First-principles data

[DFT-r2SCAN] NbZr2TiO8 (space group C222) (remark: doubtful): density of states within about 0.4 eV of the Fermi energy = 0.231 states/eV per atom, spin polarization near the Fermi level = 56.51 %, highest spin magnetic moment among all atomic sites = 0.535 μB
[SCAN] FeCoB2 (space group I-4m2): density of states within about 0.2 eV of the Fermi energy = 0.293 states/eV per atom, spin polarization near the Fermi level = -34.64 %, highest spin magnetic moment among all atomic sites = 2.007 μB
[WC] AuAg2In3 (space group Amm2): density of states within about 0.2 eV of the Fermi energy = 0.291 states/eV per atom
[DFT-PBEsol] CuGaS2 (space group P4/mmm), +2% uniaxial strain along [001]: frequency of the lowest Γ-point optical mode (negative values denote imaginary frequencies) = 68.28 cm⁻¹
[DFT-HSE06] iron(II) fluoride (space group P42/mnm) (remark: doubtful: the step to a band edge, which was taken from another method's bands, may not hold here): computed smallest valence-to-conduction band gap at the same k-point = 3.959 eV
[DFT (LDA)] Ge2Ga2Te5 (space group P-3m1) (remark: doubtful: it includes the strain energy of another functional's geometry): formation energy = -0.1 eV atom⁻¹
[rev-vdW-DF2] AlBN2 (space group Cmm2): formation energy = -0.9 eV atom⁻¹
[PBE+D3(BJ)] W4S3Se5 (space group P3m1), -3% biaxial strain in the (0001) plane: unit cell dimension a = 3.132 angstrom, c lattice constant = 25.31 angstrom, mass density = 9.469 g/cm^3, mean nearest-neighbour (NN) spacing = 2.455 angstrom, smallest first-neighbour distance of tungsten = 2.396 angstrom, longest W–neighbour distance in the first coordination sphere = 2.518 angstrom
[DFT-PBEsol] niobium gallium carbide MAX phase (space group P63/mmc): mean atomic volume = 14 Å³/atom
[PET-MAD-S 1.6 (machine-learned potential)] ordered Mg0.5Zn0.5SiN2 (space group Pc), pressure: 10 GPa: mean atomic volume = 10 Å³/atom
[DFT-HSE06] SrPbTi2O6 (space group P4mm), P4mm order with 33% unlike pairs (remark: doubtful: it includes the strain energy of another functional's geometry): relative energy vs. I4mm ordering = 5.112 meV/atom
[DFT-r2SCAN] Zr2CN (space group P4/mmm), uniaxial [001] strain of -1.5%: density of states within about 0.2 eV of the Fermi energy = 0.234 states/eV per atom, average Fermi velocity = 8.538 10⁵ m/s, E_strained − E_unstrained = 4.385 meV/atom, applied uniaxial stress (σ > 0 for tension) = -7.713 GPa
[DFT-PBEsol] HfV3Si8 (space group Amm2), uniaxial [001] strain of +1.5%: longest Hf–neighbour distance in the first coordination sphere = 2.837 angstrom, mean transverse strain ε_trans = -0.398 %
[DFT-PBEsol] Sn2GeMgO4, atomically thin sheet (remark: doubtful): EA = 2.1 eV
[DFT-PBE] NaGaTe2 (space group I4/mcm), pressure: 1 GPa (remark: doubtful: the gap is so narrow that the bands may be inverted): hole effective mass mh* harmonically averaged over directions = 0.460 mₑ
[PET-MAD-S 1.6 (machine-learned potential)] ordered MgS0.75Te0.25 (space group P3m1): frequency of the lowest Γ-point optical mode (negative values denote imaginary frequencies) = 46.37 cm⁻¹
[DFT-PBEsol] In3PAs2 (space group P63mc): mean atomic volume = 27 Å³/atom
[WC] bismuth arsenide (space group F-43m) (remark: doubtful: it includes the strain energy of another functional's geometry): energy relative to the R3m phase = 322.4 meV/atom
[optB88-vdW] ordered InTe0.5S0.5 (space group Ima2): formation energy = -0.4 eV atom⁻¹
[DFT (LDA)] ScInAlN3 (space group P3m1): CBM effective mass = 0.51 mₑ
[PBE+U] SrMnSi2O6 (space group C2/c): unit cell dimension a = 10.13 angstrom, b = 9.528 angstrom, c lattice constant = 5.356 angstrom, angle between the a and c axes of the conventional cell = 104.0 degrees
[MACE-MPA-0 (machine-learned potential)] LuTiTeO6 (space group P312): mean atomic volume = 13 Å³/atom
[PET-OMat-S (machine-learned potential)] AgCu2Sn (space group Pmm2): formation energy = 0.1 eV atom⁻¹
[vdW-DF-cx] AgTlSe2 (space group I41/amd): density of states within about 0.2 eV of the Fermi energy = 0.568 states/eV per atom
[DFT (LDA)] TiNbCo6 (space group P4/mmm): mean atomic volume = 11 Å³/atom
[DFT-PBE] CdSe, sheet (remark: doubtful): ionization potential (IP) = 5.4 eV
[DFT-PBE] simple cubic tin: highest zone-center phonon frequency of the computed cell = 104.3 cm⁻¹
[DFT-PBE] HfTi2NbN4 (space group Pmm2), at 6 GPa: unit cell dimension a = 3.058 angstrom, b = 4.360 angstrom, c lattice constant = 6.153 angstrom, mass density = 8.564 g/cm^3, mean nearest-neighbour (NN) spacing = 2.134 angstrom, smallest first-neighbour distance of niobium = 2.173 angstrom
[HSE06@PBE] Bi2Al2As3Br3, atomically thin sheet: computed smallest valence-to-conduction band gap at the same k-point = 1.499 eV
[GW (G₀W₀@PBE)] 2H-tin disulfide, -2.4% (0001) biaxial strain: computed smallest valence-to-conduction band gap at the same k-point = 2.734 eV [expt.: unstrained SnS2 (CdI2 type, P-3m1): smallest direct gap 2.88 eV (single crystal, forbidden direct transitions, optical absorption)]
[B3LYP] ordered Sc0.5In0.5N (space group P3m1): computed smallest valence-to-conduction band gap at the same k-point = 2.955 eV
[DFT (LDA)] Cs4ZrGeCl12 (space group R-3m): CBM effective mass = 1.03 mₑ